1. wurtzite MgS [P63mc, no. 186], input structure: wurtzite (B4): r2SCAN+D4 energy relative to the P3m1 phase -6.62 meV atom⁻¹
2. 2H-SiC [P63mc], started as wurtzite: PBEsol+D3(BJ) energy relative to the P3m1 phase 2.91 meV atom⁻¹
3. SiSn [P63mc, no. 186]: LDA energy relative to the P3m1 phase 14.05 meV atom⁻¹